{"compound": "GeSi2N4", "space_group": "P21/m", "system": "(0 1 0)-oriented surface, film thickness 7.4 Å", "method": "HSE06@PBE", "ionization energy [eV]": 6.71}
{"compound": "Ga2Al3As5", "space_group": "I-4m2", "system": "(100) surface, 4.1 Å film", "method": "rSCAN", "ionization energy [eV]": 5.79}
{"compound": "BeGeAs2", "space_group": "R3m", "system": "(11-20) surface, 7.6 Å film", "method": "LDA", "ionization energy [eV]": 5.15}
{"compound": "Sn4S5Se3", "space_group": "P3m1", "system": "free-standing 2D crystal, layer count 1", "method": "LDA", "remark": "doubtful", "ionization energy [eV]": 6.34}
{"compound": "cubic Rb2SnBr6", "system": "(1 1 1)-oriented surface, film thickness 12.7 Å", "method": "LDA", "ionization energy [eV]": 6.15}
{"compound": "Sn3ZnO4", "space_group": "Pmm2", "system": "free-standing 2D crystal, number of layers: 2", "method": "PBE+D3(BJ)", "remark": "doubtful", "ionization energy [eV]": 4.64}
{"compound": "CdSe", "system": "(110) film, about 8 Å thick", "method": "r²SCAN", "ionization energy [eV]": 5.20}
{"compound": "2H-WTe2", "system": "free-standing 2D crystal, number of layers: 2", "method": "PBE+rVV10L", "ionization energy [eV]": 4.68}
{"compound": "PbSnSe2", "space_group": "R-3m", "system": "(11-20)-oriented surface, film thickness 4.3 Å", "method": "GGA-PBE", "ionization energy [eV]": 4.68}
{"compound": "bulk Janus 3R-MoSSe", "system": "free-standing 2D crystal, layer count 1", "method": "LDA", "remark": "doubtful", "ionization energy [eV]": 5.53}
{"compound": "Ge2SSe", "system": "sheet", "method": "GGA-PBEsol", "ionization energy [eV]": 4.42}
{"compound": "Zn2SeTe", "space_group": "P3m1", "system": "(11-20)-oriented surface, film thickness 4.2 Å", "method": "GGA-PBE", "ionization energy [eV]": 5.79}
{"compound": "LiNbO3", "system": "(0001)-cut slab, roughly 9 Å in thickness, outermost Li sites occupied by Na", "method": "LDA", "ionization energy [eV]": 5.17}
{"compound": "cubic diamond (C)", "system": "(1 1 1)-oriented surface, 8.2 Å thick hydrogen-passivated film", "method": "r²SCAN", "ionization energy [eV]": 3.69}
{"compound": "Si3GeC2", "space_group": "Cc", "system": "(0 1 0)-oriented surface, film thickness 15.2 Å", "method": "HSE", "ionization energy [eV]": 5.21}
{"compound": "Janus SnSSe", "space_group": "P3m1", "system": "sheet, 1 layer", "method": "RPBE+D3", "remark": "doubtful", "ionization energy [eV]": 5.89}